Computed values

ordered ScTa₀.₅Nb₀.₅O₄ [#65] (superlattice with a 2 + 2 repeat) was studied in LDA, where its calculated band gap equals 2.0 eV.

Within HSE06@PBE, a 2D slab of Bi₂S₃ (180°-twisted bilayer, S-on-Bi stacking) is found to have a calculated band gap of 1.4 eV.